DFT results

Task: estimate the PBEsol result for the band of the Si-O stretch of OH bonded to Hf and Si (one mode per cell) at the reacting site after the step Hf-O-H* + GaMe3 → Hf-O-GaMe2* + CH4 (earlier: HfCl4 binds at O-H and loses Cl as HCl, then H2O replaces the grafted group's Cl with OH, releasing HCl (three times)) on hydroxylated (101) face of α-cristobalite SiO₂ with 4.9 OH nm⁻² present as single silanols (A_cell = 1.6 nm²) (remark: not checked against measurements; the product may have lower forms; rough, from few k-points).
Answer: absolute IR intensity A per cell (E ∥ surface, both directions summed) 170 km/mol